compound & space group & case & method & remark & result \\
\hline
LaZnSi & I$\bar{4}$m2 & (100) surface plane, 6.3 Å film & DFT-r2SCAN & - & mean nearest-neighbour distance 2.632 Å; height difference between the highest and lowest nuclei in the film 4.253 Å; shortest interatomic distance 2.337 Å \\
Y$_{5}$Pd$_{4}$Ga & P4/mmm & - & PET-OMat-S (machine-learned potential) & - & C$_{44}$ 33.50 GPa; Poisson's ratio (Voigt–Reuss–Hill average) 0.325; polycrystalline longitudinal sound velocity 4.202 km/s; polycrystalline transverse sound velocity 2.140 km/s; Debye temperature from elastic wave velocities 254.7 K \\
NaCaLuH6 & P-6 & neutral H vacancy (10-fold site), 27-atom cell & TASK & - & net spin magnetization integrated over the cell 1 μ_B; maximum local spin moment 0.145 μ_B \\
CdHg$_{3}$ZnTe$_{5}$ & R3m & - & DFT-r2SCAN & - & cell parameter a 4.581 Å; lattice constant c 56.20 Å \\
Ta$_{5}$W$_{4}$Zn & P4/mmm & (101) surface plane, 9.5 Å film & r2SCAN+SOC & - & WF 3.96 eV \\
wolframite-type zinc molybdate & - & Hg atom occupying a Zn lattice site, 1 in 4 & DFT-r2SCAN & - & substitution energy E$_{sub}$ 3.14 eV \\
GaAl$_{3}$As$_{4}$ & R3m & Sn atom occupying an Al lattice site (site 4 of 6), 1 in 18 & DFT-r2SCAN & doubtful & net spin magnetization integrated over the cell 0.403 μ_B; maximum local spin moment 0.066 μ_B \\
LiVF$_{4}$ & Cmmm & - & DFT-PBEsol & - & DOS near E$_{F}$ (about ±0.4 eV) 0.500 states/eV per atom; spin polarisation in the vicinity of the Fermi level 100 %; maximum local spin moment 1.475 μ_B \\
Rb$_{2}$RuI$_{6}$ & Fm$\bar{3}$m & (111) surface plane, 6.4 Å film & r2SCAN+rVV10 & - & maximum local spin moment 1.527 μ_B \\
CaIrGa$_{3}$ & I4mm & neutral Ga monovacancy (5-fold site), 25-atom cell & DFT-HSE06 & - & DOS near E$_{F}$ (about ±0.4 eV) 0.388 states/eV per atom \\
InTi$_4$SiC$_2$ & P$\bar{6}$m2, no. 187 & - & DFT-HSE06 & - & calculated band gap 0.00 eV \\
CrMoCN & P$\bar{3}$m1 & neutral native N interstitial, 32-atom cell & optB88-vdW & - & DOS near E$_{F}$ (about ±0.4 eV) 0.373 states/eV per atom \\
Rh3Al4 & R-3m & - & r2SCAN+D3(BJ)-ATM & - & mean atomic volume 14.5 Å^3/atom \\
Nb$_{3}$Au$_{2}$ & I4/mmm & Sb atom occupying an Au lattice site, 1 in 10 & DFT-PBEsol & - & DOS near E$_{F}$ (about ±0.4 eV) 0.605 states/eV per atom \\
SrIrZnO$_{5}$ & C2/c & Cd atom occupying a Zn lattice site, 1 in 4 & DFT-r2SCAN & - & DOS near E$_{F}$ (about ±0.4 eV) 0.211 states/eV per atom; spin polarisation in the vicinity of the Fermi level 35.94 %; net spin magnetization integrated over the cell 11.89 μ_B; maximum local spin moment 1.268 μ_B \\
V8O19Br & Cm & - & DFT-r2SCAN & - & maximum local spin moment 0.303 μ_B \\